First-principles data

delta-ZrH2 (Fm-3m) / LDA / density of states within about 0.2 eV of the Fermi energy: 0.454 states/eV per atom / average band velocity magnitude at EF: 2.629 10⁵ m/s